Simulation summary

cleavage of hydrogen from surface-bound SiHI2, with SiI2 and H both staying adsorbed, on Mo3Si(110) terminated by silicon by rev-vdW-DF2 → Si-H distance in the transition state (breaking bond) 1.85 Å, magnitude of the transition state's imaginary frequency (rigid slab) 408 cm-1, net Bader charge on the adsorbate in the transition state -0.43 e, zero-point correction to the forward barrier -0.06 eV